DFT results

| Formula | Space group | Case | Method | Remark | Result |
|---|---|---|---|---|---|
| tetragonal Cd₂Hg₂Se₅Zn | I4̄m2, no. 119 | (100) surface, slab thickness = 8.5 Å | HSE | - | surface formation energy 0.24 J/m^2 |
| Zn3SSe2 | Cc | (010) surface, 17.6 Å film | LDA | - | E_vac − E_CBM 4.40 eV |
| Zr3TiSeTe7 | P3m1 | neutral Te vacancy (site 4 of 7), 36-atom cell | r2SCAN+D3(BJ) | - | average outward displacement of the defect's nearest neighbors 0.287 Å; maximum host-atom displacement Δr_max 0.317 Å |
| hexagonal Al₃NiTa₂ | P6₃/mmc, no. 194 | (101̄0) surface, slab thickness = 13.2 Å | GGA-PBEsol | - | surface formation energy 2.41 J/m^2 |
| monoclinic Ir₃Se₂Te₄ | C2/m, no. 12 | - | SevenNet-l3i5 (machine-learned potential) | without LO-TO splitting | maximum zone-center phonon frequency (no LO-TO splitting) 202 cm-1 |
| Cd5STe4 | R3m | (11-20) surface, 4.5 Å film | LDA | - | E_vac − E_CBM 3.65 eV |
| CuAu-type NiPt | - | Na-on-Ni substitution (Na_Ni), 1/16 substitution | r²SCAN | - | DOS within ~0.4 eV of E_F 1.001 states/eV per atom; spin polarization near the Fermi level -54.85 %; total spin magnetic moment of the cell 18.84 μ_B; highest spin magnetic moment among all atomic sites 1.006 μ_B |
| rhombohedral Ca₄LaTe₈Y₃ | R3̄m, no. 166 | - | r2SCAN+SOC | - | DOS within ~0.4 eV of E_F 0.437 states/eV per atom |
| trigonal CrFLi₂O₂ | P3̄m1, no. 164 | Hg-on-Li substitution (Hg_Li), 1/8 substitution | r²SCAN | not the ground state | a-axis length 2.969 Å; cell parameter along the c axis 7.530 Å; average bond length at the dopant site (6 nearest neighbors) 2.409 Å; ΔV_atom/V_atom 11.71 % |
| tetragonal Cr₂MgTe₄ | I4₁/amd, no. 141 | Co-on-Cr substitution (Co_Cr), 1/8 substitution | vdW-DF2 | doubtful: it includes the strain energy of another functional's geometry | substitution energy E_sub 0.90 eV |
| half-Heusler TiPtGe | F-43m | Mo substituting for Ti, 1 in 8 | r²SCAN | - | total spin magnetic moment of the cell 2 μ_B; highest spin magnetic moment among all atomic sites 1.379 μ_B |
| La6MnRu11Sb12 | Cmm2 | - | r²SCAN | - | a-axis length 6.472 Å; b 19.41 Å; cell parameter along the c axis 10.41 Å |
| SrPtO3 | Cmcm | (110) surface, 9.2 Å film | HISS+SOC | - | E_vac − E_CBM 3.76 eV |
| rhombohedral Cr₃FeNb₂ | R3̄m, no. 166 | Ti-on-Nb substitution (Ti_Nb), 1/8 substitution | GGA-PBEsol | - | DOS within ~0.4 eV of E_F 1.311 states/eV per atom; spin polarization near the Fermi level 5.24 %; total spin magnetic moment of the cell 3.979 μ_B; highest spin magnetic moment among all atomic sites 0.823 μ_B |
| orthorhombic IrLa₄Ru | Cmmm, no. 65 | - | r²SCAN | - | DOS within ~0.2 eV of E_F 0.640 states/eV per atom |
| trigonal Bi₅GePt₃ | P31m, no. 157 | (101̄0) surface, slab thickness = 11.4 Å | HSE | - | WF 4.21 eV |